Calculated properties

Q: What does SOGGA give for Hg2SeTe in R3m, No. 160?
A: The E_form is -0.1 eV/atom.

Q: What does PBEsol give for Mg2Y2Pd8Sn3Pb in Cm, No. 8?
A: The E_form is -0.7 eV/atom.

Q: What does r²SCAN+SOC give for BaIrRhB2 in I-4m2, No. 119?
A: The E_form is -0.6 eV/atom.

Q: What does r2SCAN give for BaYAgTe3 in Cmcm?
A: The E_form is -1.5 eV/atom.